Calculated properties

Crystal & System & Theory & Remark & Result \\
\hline
MeCp adsorbed on Ir(211) & - & rev-vdW-DF2 & this method missed its lab check & formation energy referenced to gas-phase CH4 and H2 3.53 eV \\
Cu(111) (clean surface) & full inhibitor layer of trimethylamine (bound by NMe3 → C3H8N* + ½ H2), inhibitor coverage 2.7 nm⁻² (molecules), 1.48 nm² cell & RPBE//r²SCAN+rVV10 & r2SCAN+rVV10 missed its lab check on layers' densities and losses; the full layer is unfavourable at 200 °C and 100 Pa; this layer may not form & average ΔE of reaction per molecule 1.54 eV; reaction energy for re-adsorption of the most weakly bound molecule 1.77 eV \\
bare C54-TiSi2(001) & tetrakis(dimethylamido)hafnium adsorbed on a full inhibitor layer of pyridine (bound by pyridine → C5H4N* + H*; 3.8 per nm²), 1.57 nm² cell & optB88-vdW//r²SCAN+rVV10 & not checked against measurements; the slab has a lower form & molecular adsorption energy, E(surface + molecule) − E(surface) − E(molecule) -0.93 eV \\
amorphous InZnO_x (In/Zn = 2/1) & O atom (bonded to 3 In and 1 Zn at 2.01 to 2.50 Å), melt-quench model no. 1, without defects & LAK on r²SCAN geometries & such values missed their lab check; a learned potential made the glass & nuclear quadrupole coupling constant C_Q of ¹⁷O 2.45 MHz \\
baddeleyite-type HfO2 & Hf-site Rh (Rh_Hf), μ_tot(q = -2) = 1 μB, μ_tot(q = -3) = 0 μB, q = -3 in a metastable atomic configuration & r2SCAN & a lower electronic state was found; the host also self-traps holes; such energies were too low in their lab check & Eem^vert (h⁺ capture, initial q = -3) 1.96 eV \\
an N dangling bond (backed by two Si) near the interface of Si2N2O on Si(001) & 4.6 Å into the amorphous Si2N2O from interface 1, total charge 0, reaction: N-H + H′2 → N-H′ + HH′ & r²SCAN+rVV10 & one path at one site in one model; not checked against measurements & reaction energy 0.00 eV \\
InGaZnO4 with an amorphous structure & O atom (bonded to 3 In; 3.45 Å from the defect) at an O vacancy (charge 0; the missing O was bonded to 3 In and 1 Zn; nearest metals Zn at 1.6 Å, In at 1.6 Å, In at 2.3 Å, In at 2.5 Å and Ga at 3.6 Å) & r2SCAN & not checked against measurements; a learned potential made the glass; with the core hole its sign may differ & O 1s XPS binding energy shift (initial-state approximation) referenced to the mean of all O sites in the defect-free film -0.31 eV; initial-state O 1s core-level binding energy shift relative to the same atom in the defect-free structure 0.12 eV \\
(0001) LaF3 surface & ligand transfer F* + Hacac → acac* + HF, which hands acac to a top La atom (originally bonded to 9 F), 1.33 nm² surface cell & r²SCAN+rVV10 & other bonds change too; the product has a lower form & new O–La bond length in the product 2.50 angstrom \\